First-principles data

Within PET-MAD-S 1.6+D3(BJ) (machine-learned potential), CaH2 (Fm-3m) (at 16 GPa) is found to have an enthalpy relative to the P42/mnm phase of -300.8 meV atom⁻¹.